[SevenNet-l3i5 (machine-learned potential)] Pb₄HfZrTi₂O₁₂ (#107): transverse speed of sound in a polycrystal = 2.103 km/s, elastic Debye temperature = 290.1 K
[PET-OMat-S (machine-learned potential)] Ta2Nb4CN2 (C2): transverse speed of sound in a polycrystal = 3.152 km/s, elastic Debye temperature = 437.2 K
[rigid-ion Morse (force field)] SnGeSi₄O₁₂ (#5): transverse speed of sound in a polycrystal = 2.710 km/s, elastic Debye temperature = 366.8 K
[PET-OMAD-S (machine-learned potential)] Al₈Sb₃As₃Bi₂ (#42): transverse speed of sound in a polycrystal = 2.450 km/s, elastic Debye temperature = 270.0 K
[PET-OMat-S (machine-learned potential)] Cd12Se9Te2S (Cm): transverse speed of sound in a polycrystal = 1.680 km/s, elastic Debye temperature = 179.7 K
[MACE-MPA-0 (machine-learned potential)] Cu₆In₃ScGa₂O₁₂ (#162): transverse speed of sound in a polycrystal = 2.732 km/s, elastic Debye temperature = 387.1 K
[PET-MAD-S 1.6 (machine-learned potential)] MgCdGe₂P₄ (#82): transverse speed of sound in a polycrystal = 2.973 km/s, elastic Debye temperature = 350.7 K
[PET-OMAD-S (machine-learned potential)] InGaAl₂N₄ (#6): transverse speed of sound in a polycrystal = 4.202 km/s, elastic Debye temperature = 611.1 K
[rigid-ion Morse (force field)] ZrSnGe₂O₈ (#21): transverse speed of sound in a polycrystal = 3.822 km/s, elastic Debye temperature = 557.1 K
[MACE-MPA-0 (machine-learned potential)] InAl₂GaO₆ (#8): transverse speed of sound in a polycrystal = 3.760 km/s, elastic Debye temperature = 557.6 K
[PET-MAD-S 1.6 (machine-learned potential)] Zn₃CdSe₂STe (#25): transverse speed of sound in a polycrystal = 2.175 km/s, elastic Debye temperature = 248.5 K
[MACE-MPA-0 (machine-learned potential)] Ga2ScAlO6 (P1): transverse speed of sound in a polycrystal = 3.592 km/s, elastic Debye temperature = 535.6 K
[MACE-MPA-0 (machine-learned potential)] Al₆AsPN₄ (#8): transverse speed of sound in a polycrystal = 4.226 km/s, elastic Debye temperature = 590.8 K
[PET-OMAD-S (machine-learned potential)] Ga₂Al₅PAs₆ (#8): transverse speed of sound in a polycrystal = 3.054 km/s, elastic Debye temperature = 358.5 K
[PBEsol] Nb₄Co₄SnPb₃ (#215): transverse speed of sound in a polycrystal = 2.588 km/s, elastic Debye temperature = 331.3 K
[SevenNet-0 (machine-learned potential)] MnFeIn4O8 (F-43m) (remark: not the ground state): transverse speed of sound in a polycrystal = 2.579 km/s, elastic Debye temperature = 362.1 K
[PET-OMat-S (machine-learned potential)] Zr₂IrPdNi₄Si₈ (#6): transverse speed of sound in a polycrystal = 2.838 km/s, elastic Debye temperature = 390.0 K
[PBE] AlIn₅N₆ (#157): transverse speed of sound in a polycrystal = 3.121 km/s, elastic Debye temperature = 420.8 K
[MACE-MPA-0 (machine-learned potential)] MgCd₃Pb₂O₈ (#166): transverse speed of sound in a polycrystal = 2.274 km/s, elastic Debye temperature = 312.1 K
[PET-OMat-S (machine-learned potential)] Sc2MnS3 (Immm) (remark: not the ground state): transverse speed of sound in a polycrystal = 3.220 km/s, elastic Debye temperature = 414.1 K
[PBEsol] AlF₃ (#166): transverse speed of sound in a polycrystal = 5.190 km/s, elastic Debye temperature = 754.5 K
[PBEsol+D3] Ba₄Se₃S (#221): transverse speed of sound in a polycrystal = 2.178 km/s, elastic Debye temperature = 222.9 K
[LDA] CsRbAgSbCl6 (F-43m): transverse speed of sound in a polycrystal = 1.810 km/s, elastic Debye temperature = 199.1 K
[PBEsol] Li₄Mg₃Bi (#229): transverse speed of sound in a polycrystal = 2.610 km/s, elastic Debye temperature = 315.4 K